Simulation summary

Task: estimate the DFT (r2SCAN) result for LiNb2VRh4Sb3Te (space group P-42m).
Answer: ρ 8.22 g cm⁻³, decomposition energy (negative if stable) 62 meV/atom, atomization energy per atom 4.84 eV atom⁻¹ and D(EF) 0.14 per eV per atom

Q: What does DFT (r2SCAN) give for Zn4MoN4 (space group P21)?
A: The ρ is 6.00 g cm⁻³, the decomposition energy (negative if stable) is 40 meV/atom, the atomization energy per atom is 3.69 eV atom⁻¹ and the D(EF) is 0.02 per eV per atom.

Q: What does r²SCAN+rVV10 give for La3MoS6 (space group Pnnm, No. 58)?
A: The ρ is 5.14 g cm⁻³, the decomposition energy (negative if stable) is 66 meV/atom and the atomization energy per atom is 5.78 eV atom⁻¹.

Q: What does r²SCAN+U+rVV10 give for CoWO3(SeO4) (space group P21/c)?
A: The ρ is 5.76 g cm⁻³ and the decomposition energy (negative if stable) is 27 meV/atom.